First-principles data

According to PET-MAD-S 1.6 (machine-learned potential), KLiBe$_{2}$As$_{2}$ (No. 164) has a formation energy of -0.55 eV per atom.
According to r²SCAN+D3(BJ), SrBePH (No. 156) (remark: doubtful: it includes the strain energy of another functional's geometry) has a formation energy of -0.89 eV per atom.
At the MS-PBEl level, ordered Mg$_{1.5}$Zn$_{0.5}$Ag (No. 65) (remark: doubtful: it includes the strain energy of another functional's geometry) shows a formation energy of -0.23 eV per atom.
According to HSE06, TiMoCo$_{6}$ (No. 123) (remark: doubtful: it includes the strain energy of another functional's geometry) has a formation energy of 0.38 eV per atom.
At the SevenNet-0 (machine-learned potential) level, Zr$_{2}$MgAl (No. 47) (remark: doubtful: it relaxed to a cell whose proportions differ from the given one's by over 8%) shows a formation energy of -0.20 eV per atom.
At the r2SCAN level, CsKNa$_{2}$S$_{2}$ (No. 99) shows a formation energy of -1.28 eV per atom.
At the PBEsol level, In$_{4}$AsP$_{2}$Te (No. 65) shows a formation energy of -0.06 eV per atom.
At the r²SCAN+D3(BJ)+SOC level, Hg$_{2}$ZnSeTe$_{2}$ (No. 44) shows a formation energy of -0.34 eV per atom.
At the PET-OMat-S (machine-learned potential) level, Cd$_{4}$Zn$_{4}$S$_{7}$Se (No. 156) shows a formation energy of -0.69 eV per atom.
At the PET-OMat-S (machine-learned potential) level, PdFe$_{8}$ (No. 139) shows a formation energy of 0.03 eV per atom.
According to HSE06, ZrRhPdAg (No. 47) has a formation energy of -0.69 eV per atom.
At the HSE06 level, Ga$_{3}$Al$_{3}$P$_{5}$As (No. 156) (remark: doubtful: it includes the strain energy of another functional's geometry) shows a formation energy of -0.59 eV per atom.